V$_5$S$_4$Se$_6$ (space group #156) by rev-vdW-DF2 => average DOS within approximately ±0.4 eV of the Fermi level 0.657 states/eV per atom
Sr$_3$MnBi$_2$O$_9$ (space group #164) by DFT (r2SCAN) => formation energy -2.10 eV/atom
lead tetroxide (Pb$_3$O$_4$) (space group #55), uniaxial strain ε = -0.5% along [100] by HSEsol+SOC => theoretical minimum direct band gap 2.555 eV, reciprocal of the direction-averaged inverse hole effective mass 0.629 mₑ
wurtzite zinc telluride, under biaxial strain of +3% in the (11$\bar{2}$0) plane, other dimensions fixed by PBEsol+D3 => reciprocal of the direction-averaged inverse hole effective mass 0.209 mₑ, ΔE vs. the undeformed cell 18.43 meV/atom, half-trace of the in-plane stress tensor (compression negative) 3.244 GPa; vs measured: unstrained ZnTe (F-43m): hole mass = 0.68 m_e